DFT results

According to HSE06, interstitial H (H_{i}) in diamond (C) (charge state -1) (remark: from a small supercell, whose images affect the defect strongly) has a radial distance R of the 2 nearest C atoms from H of 1.15 angstrom, a harmonic hydrogen–carbon stretch constant for the 2 closest carbon atoms of 2.9 eV/Å², a distance from H to each of its 3rd to 8th closest C neighbors of 1.99 angstrom and a k_stretch(H–C) for the 3rd–8th nearest C of 4.6 eV/Å².